Within r2SCAN ΔSCF on r2SCAN+rVV10 geometries, a C atom (in C5HF6O2; bonded to O and 2 C, and to O of the surface) of reacted hexafluoroacetylacetone (enol) (split into C5HF6O2 (on Hf and O) and H (on O)) on clean monoclinic HfO₂(001) surface (at a coverage of 0.95/nm²) (remark: its lab check passed, but had no case like this; the surface is metastable, as it has a lower form; other products may be lower) is found to have a binding energy Eb of the carbon 1s level with respect to the vacuum level of the surface without adsorbates (calibrated to one measured line) of 293.91 eV.